First-principles data

DFT-PBEsol predicts that the (010) surface of Sc2Se3 (space group Fddd) (8.0 Å film) has an electron affinity (EA) of 4.52 eV.

HISS predicts that an Al3InAs3Sb(010) slab (space group #8) (10.4-Å-thick slab) has an electron affinity (EA) of 4.20 eV.